Simulation summary

Within DFT (PBEsol), ordered Ge0.5Si0.5O2 (space group Cmmm, #65) is found to have an average electron effective mass of 0.32 mₑ.

Within DFT (PBE), YScAl2N4 (space group Pmm2) (-1.5% biaxial strain in the (100) plane) is found to have an average electron effective mass of 0.36 mₑ.

Within DFT-LDA, Li2HfTeO6 (space group R3, #146) is found to have an average electron effective mass of 0.81 mₑ.

La2Y2Sc2O9 (space group P3m1, #156) (in the La2Y2Lu2O9 lattice) was studied in DFT-LDA, where its average electron effective mass equals 1.53 mₑ.

Within DFT (PBEsol), Ba2SrTi3O9 (space group Cmmm) (+2% biaxial strain in the (001) plane, other dimensions held) is found to have an average electron effective mass of 0.59 mₑ.

Within DFT (PBEsol), alpha-Si3N4 (space group P31c, #159) (-0.5% uniaxial strain parallel to [0001]) is found to have an average electron effective mass of 0.68 mₑ. When Si3N4 (amorphous) is measured, the electron mass is 0.5 m_e (film, approximate value).

Cd4Si3GeN8 (space group P1) was studied in DFT (r2SCAN), where its average electron effective mass equals 0.28 mₑ.

Within r2SCAN+D3(BJ), Sn2HfS6 (space group P-3m1, #164) (biaxially strained by -3% in the (0001) plane, cell otherwise fixed) is found to have an average electron effective mass of 0.51 mₑ.

Within PBE+U, ScBi2FeO6 (space group R3) (-1% biaxial strain in the (0001) plane) (remark: doubtful) is found to have an average electron effective mass of 4.24 mₑ.

ordered InTe0.25Se0.5S0.25 (space group P3m1, #156) was studied in PBE+D3(BJ) (remark: doubtful: the gap is so narrow that the bands may be inverted), where its average electron effective mass equals 0.07 mₑ.

Within DFT (PBEsol), SiO2 (space group P6222) (+0.75% biaxial strain in the (10-10) plane) is found to have an average electron effective mass of 0.52 mₑ. Experimentally, SiO2 (amorphous) has an electron mass of 0.5 m_e (film, tunnelling effective mass, thermally grown thin oxide, Fowler-Nordheim tunnelling).

Within GFN1-xTB (tight binding), W4S7Se (space group P3m1) (at 0.5 GPa) is found to have an average electron effective mass of 0.61 mₑ.